amorphous Si3N4 with 4.3 NH2 and 4.3 NH per nm², RuO4 adsorbed on a full inhibitor layer of acetic acid (bound by AcOH + NH2* → C2H3O2* + NH3; 4.3 per nm²), 1.16 nm² cell
functional: r2SCAN+rVV10
remark: one patch of a glass that a learned potential made; the slab has a lower form
d(O_ads–H_surf), shortest: 2.03 angstrom
vertical position of the precursor's Ru atom relative to the topmost non-hydrogen atom of the unperturbed layer, positive above: 0.4 angstrom
net Bader charge on the adsorbed molecule: -0.05 e

amorphous SiO₂ surface with an OH density of 4.1 nm⁻², HCOOH adsorbed, 1.45 nm² surface unit cell
functional: r2SCAN+rVV10
remark: one patch of a glass that a learned potential made; the slab has a lower form
d(O_ads–H_surf), shortest: 1.73 angstrom
d(H_ads–O_surf), shortest: 1.77 angstrom
net Bader charge on the adsorbed molecule: 0.01 e